1. RbHgTlCl6 (rubidium mercury thallium chloride) [P312]: BLYP me* 0.75 m_0
2. NiN4H6O4 [C2/m], under 4 GPa: DFT (r2SCAN) (remark: doubtful) me* 1.45 m_0
3. HgO (mercuric oxide) [P3221], (10-10) in-plane biaxial strain of +1.5%: rev-vdW-DF2 (remark: doubtful: the differences between the cells may be largely numerical noise or rounding) me* 1.74 m_0
4. Be2Zn3S5 (beryllium zinc sulfide) [R3m]: DFT (r2SCAN) me* 0.42 m_0
5. MgSiO3 [P21/c]: hybrid DFT (HSE06) me* 0.43 m_0
6. TaLuN2O [P4mm], under 10 GPa: HSE12s+SOC me* 0.24 m_0
7. HgLi2GeS3Se [Cc]: DFT (r2SCAN) me* 0.20 m_0
8. Mg6GeO8 [Fm-3m], +0.8% biaxial strain in the (001) plane: hybrid DFT (HSE06) me* 0.36 m_0